Simulation summary

In0.375Al0.375Ga0.25P0.9375Sb0.0625/Ge on Ge(110) by HSE06 with spin–orbit coupling (remark: this method failed a lab check: barrier for electrons) => electron barrier from the first layer into the second -0.254 eV
CoSi contact to 4H-SiC(0001) by r²SCAN with HSE06 band edges (remark: this method failed its lab check) => electron barrier 1.24 eV, hole barrier 1.89 eV; vs lab value: CoSi on SiC (α): Schottky barrier for electrons = 1.05 eV (n-type, polycrystalline silicide contact)
a-P₀.₉Hf₀.₁O₂.₄₅/4H-SiC interface by r²SCAN with hybrid band edges (remark: a learned potential made the glass) => hole barrier 1.295 eV
ML MoSe₂ supported on TiC(100) by r²SCAN+rVV10 with HSE06 band edges (remark: this method failed a lab check: a barrier's change between two contacts, against spectra) => electron barrier 0.746 eV, hole barrier 1.059 eV
NaNO₃(101̄1) on top of HfO₂(011) (Pbca) by r²SCAN+rVV10 => work of separation 1.12 J/m², shortest distance across 2.21 Å, interface dipole -0.64 eV
amorphous La0.7Sr0.3O1.35 on GaN by r²SCAN with hybrid band edges (remark: a learned potential made the glass; this method failed a lab check: barrier for electrons) => electron barrier 1.568 eV
I-4 Ni3P(101) on P4bm Ba2TiSi2O8(100) by r²SCAN+rVV10 (remark: this method failed a lab check: work of separation) => work of separation 0.95 J/m²
Ge in place of Si at the interface of NiSi2(111) on Si(111), type B, 1.95×10¹⁴ per cm² by HSE06 (remark: an idealized interface; the same calculation in r2SCAN failed its lab check) => segregation energy (from the interior of Si) -0.01 eV, segregation energy (from the interior of NiSi2) -0.39 eV, partition energy (inside NiSi2 less inside Si) 0.39 eV, shift of the electron barrier (doped less clean) -0.02 eV
Pnma MoO3(100) on Fm-3m RbI(110) by r²SCAN+rVV10 with HSE06 band edges => valence offset (film less substrate) -2.67 eV, conduction offset (film less substrate) -4.07 eV
PrSF(001) on top of Li₂S(111) by r²SCAN+rVV10 => work of separation 0.36 J/m², shortest distance across 2.48 Å, interface dipole 0.67 eV
TiPtGe(110) on top of ScAlN₂(010) [wurtzite (10-10)] by r²SCAN+rVV10 => work of separation 2.66 J/m², shortest distance across 1.95 Å, interface dipole 2.12 eV
W(110) on B-ended ZrB2(0001) (aluminium diboride structure) by r²SCAN+rVV10 => work of separation 6.12 J/m², work of adhesion (at most twice the metal's surface energy) 6.12 J/m², contact angle 56 degrees, spacing 1.84 Å
Ga₂AsP(100) [zincblende (110)]/SiGe(110) interface by r²SCAN+rVV10 with dielectric-dependent hybrid r²SCAN band edges (remark: not checked against measurements) => valence offset (film less substrate) -0.53 eV, conduction offset (film less substrate) 0.30 eV
Ag(111) on Sb2O3(100) (valentinite structure) by r²SCAN+rVV10 => spacing 2.65 Å
P in place of Ge or Si at the interface of CoSi2(001) on Si0.5Ge0.5(001), 1.62×10¹⁴ per cm² by HSE06 (remark: the contact is strongly strained; an idealized interface; the same calculation in r2SCAN failed its lab check) => segregation energy (from the interior of Si0.5Ge0.5) -1.23 eV, segregation energy (from the interior of CoSi2) -0.47 eV, partition energy (inside CoSi2 less inside Si0.5Ge0.5) -0.76 eV
ZnAl₂Se₄(100)/hexagonal GaN(112̄0) interface by r²SCAN+rVV10 with HSE06 band edges => valence offset (film less substrate) -1.61 eV, conduction offset (film less substrate) -1.58 eV